First-principles data

Q: What does r2SCAN+rVV10 give for monoclinic Ge5P12Se5 (space group Pm)?
A: The volume is 22.1 Å³ per atom.

Q: What does r2SCAN give for orthorhombic alumina (space group Cmc2_1)?
A: The net moment is 0.00 μB per atom.

Task: estimate the r2SCAN+rVV10 result for orthorhombic ordered GaSb0.5As0.5 (space group Pmn2_1).
Answer: shear modulus 40 GPa and Young's modulus 98 GPa

Task: estimate the r2SCAN result for the (021) surface plane of orthorhombic GdFeNi4 (space group Cmmm).
Answer: work function 4.01 eV